Simulation summary

La5K7H2O10 (R-3m) by r²SCAN -> volume per atom 19.0 Å³/atom
V5S8 (C2/m), (110) surface by r²SCAN -> ionization potential 5.52 eV
V2Ni9O12 (C2/m) by r2SCAN+U -> net magnetic moment μ 0.26 μB per atom
Pd2PtB (Pnma) by r²SCAN -> shear elastic modulus 36 GPa, Young modulus 102 GPa
Ti2Sc3Ge3 (Cmcm) by r²SCAN (remark: the magnetic order is undecided) -> largest atom-resolved magnetic moment 0.63 μ_B, net magnetization 0.15 T, modulus of the electron spin polarization P(E_F) 29 %, energy change from FM to the most stable non-FM ordering 1 meV per magnetic atom
Ta5S8(100) (C2/m) by r2SCAN+rVV10 -> WF 5.95 eV
Lu6Ca2NaCsO12 (C2/m) by r²SCAN -> net magnetic moment μ 0.00 μB per atom
Ru3Ti4 (R-3) by r²SCAN -> volume per atom 14.7 Å³/atom